First-principles data

RhAu₄ (Immm, #71) by MS0 => calculated E_gap 0.00 eV
Ga₂SiO₅ (Pnma, #62) by r2SCAN => crystal density 4.547 g/cm^3, mean NN distance 1.707 Å, lattice constant a 7.886 Å, b-axis lattice constant 5.943 Å, c 7.716 Å
CrMo4Ni (P3m1), on the lattice of WMo4Ni by vdW-DF2 => net magnetization 0.17 μB per atom
magnesium dioxide (Pa3̄, #205) by MACE-MPA-0 (machine-learned potential) => average volume per atom 9.9 Å3/atom
In3Al3Sb4As2 (P3m1) by PET-OMat-S (machine-learned potential) => average volume per atom 30.9 Å3/atom
CaCoAuSi₂ (I4̄m2, #119) by SevenNet-0 (machine-learned potential) => stiffness matrix element C44 26.77 GPa, ν_VRH 0.386, v_L (polycrystal) 4.331 km/s, S-wave velocity of the polycrystalline material 1.869 km/s, Debye temperature (elastic) 244.4 K
AlCo₃Ag (R3m, #160) by MACE-MPA-0 (machine-learned potential) => stiffness matrix element C44 50.56 GPa, ν_VRH 0.312, v_L (polycrystal) 5.316 km/s, S-wave velocity of the polycrystalline material 2.778 km/s, Debye temperature (elastic) 393.8 K
V₂Pt₃Zn (P4/mmm, #123), -1.6% biaxial strain in the (110) plane by PBEsol => average volume per atom 13.6 Å3/atom
TaNbVWTe₈ (Cm, #8), +4.5% biaxial strain in the (100) plane by rVV10 => net magnetization 0.15 μB per atom
Eu2CdAsSb (Cmc21) by PBEsol => formation enthalpy -0.93 eV/atom
Pd₅PbP (P4/mmm, #123) by PBEsol => lowest Γ-point phonon frequency excluding acoustic modes (imaginary reported as negative) 73.72 cm^-1
MgZnSn (P63/mmc) by PBEsol => calculated E_gap 0.00 eV
Fe₃Ni₂ (R3̄m, #166) by HSE06 => calculated E_gap 0.00 eV
Pt₄Cu₃AgSb₈ (P3̄m1, #164), on the lattice of Pt4Cu3AgBi8 by PBEsol => density of states N(E) averaged over approximately E_F ± 0.4 eV 0.415 states/eV per atom
ordered GeSe₀.₂₅Te₀.₇₅ (Pm, #6) by r2SCAN => formation enthalpy -0.06 eV/atom
LaAgAuGa2 (P4/nmm) by r2SCAN => density of states N(E) averaged over approximately E_F ± 0.2 eV 0.534 states/eV per atom